DFT results

PET-OMAD-S (machine-learned potential) run on tetragonal CaSc2Si2 (No. 99) finished: elastic stiffness c44 = 2.05 GPa
GGA-PBEsol run on MgHg4S5 (I-4), -1.5% uniaxial strain along [110] finished: mean atomic volume = 25 Å3/atom